Relaxed structures from a DFT study of C on S's site in free-standing monolayer MoS2 (2H) under 2% biaxial tension

They can include metastable forms and reference structures, such as a clean host or a free molecule. Learned potentials proposed many of the starting structures, and made any amorphous part.

A slab (CMo36S71, charge +1, net moment 1 μB), relaxed in HSE06:
108
Lattice="19.28 0 0 -9.64 16.697 0 0 0 19" pbc="T T F"
S 0 1.855 7.94
S 3.27 1.856 7.934
S 16.01 1.856 7.934
S -1.636 4.686 7.934
S 1.636 4.686 7.934
S -8.006 15.72 7.934
S 8.006 15.72 7.934
S 6.448 1.854 7.993
S 9.64 1.855 8.01
S 12.832 1.854 7.993
S 4.835 4.647 7.993
S 8.038 4.64 8.01
S 11.241 4.64 8.01
S 14.444 4.647 7.994
S -3.223 7.44 7.993
S 0 7.436 7.987
S 3.223 7.44 7.993
S 6.431 7.424 8.01
S 9.64 7.421 8.016
S 12.849 7.424 8.01
S -4.82 10.204 8.01
S -1.608 10.209 8.005
S 1.607 10.209 8.005
S 4.82 10.204 8.01
S 8.032 10.198 8.01
S 11.248 10.198 8.01
S -6.415 12.968 7.993
S -3.209 12.983 8.005
S 0 12.986 8.009
S 3.209 12.983 8.005
S 6.415 12.969 7.993
S 9.64 12.968 7.993
S -4.807 15.762 7.986
S -1.602 15.767 8.005
S 1.602 15.767 8.005
S 4.806 15.762 7.987
Mo 1.66 2.814 9.416
Mo 17.619 2.814 9.416
Mo 9.64 16.635 9.416
Mo 3.206 0.004 9.484
Mo 6.428 0.002 9.523
Mo 9.64 -0.001 9.535
Mo 12.852 0.002 9.523
Mo 16.074 0.004 9.484
Mo 4.831 2.776 9.503
Mo 8.034 2.782 9.535
Mo 11.245 2.782 9.535
Mo 14.448 2.776 9.503
Mo -3.214 5.579 9.503
Mo 0 5.557 9.484
Mo 3.213 5.579 9.503
Mo 6.43 5.568 9.531
Mo 9.64 5.565 9.54
Mo 12.85 5.568 9.532
Mo -4.82 8.35 9.535
Mo -1.609 8.349 9.523
Mo 1.609 8.349 9.523
Mo 4.82 8.349 9.534
Mo 8.033 8.349 9.54
Mo 11.247 8.349 9.54
Mo -6.426 11.13 9.535
Mo -3.213 11.132 9.535
Mo 0 11.13 9.533
Mo 3.212 11.132 9.534
Mo 6.426 11.13 9.535
Mo 9.64 11.127 9.531
Mo -8.022 13.907 9.503
Mo -4.821 13.912 9.523
Mo -1.608 13.914 9.533
Mo 1.607 13.914 9.533
Mo 4.821 13.912 9.523
Mo 8.022 13.907 9.503
C 0 1.855 10.089
S 3.178 1.862 11.007
S 16.102 1.862 11.007
S -1.595 4.604 11.007
S 1.594 4.604 11.007
S 4.81 4.632 11.037
S 14.47 4.632 11.037
S 0 7.397 11.032
S 9.64 12.998 11.037
S -8.057 15.796 11.007
S -4.841 15.781 11.032
S 4.841 15.781 11.032
S 8.056 15.797 11.007
S 6.418 1.853 11.052
S 9.64 1.854 11.061
S 12.862 1.853 11.052
S 8.03 4.636 11.063
S 11.25 4.636 11.063
S -3.207 7.414 11.052
S 3.207 7.414 11.052
S 6.423 7.419 11.063
S 9.64 7.421 11.066
S 12.856 7.419 11.063
S -4.819 10.204 11.061
S -1.605 10.198 11.057
S 1.605 10.198 11.057
S 4.818 10.204 11.061
S 8.034 10.207 11.063
S 11.246 10.207 11.063
S -6.429 12.995 11.052
S -3.218 12.991 11.057
S 0 12.986 11.059
S 3.218 12.991 11.057
S 6.429 12.995 11.052
S -1.613 15.771 11.057
S 1.612 15.771 11.057
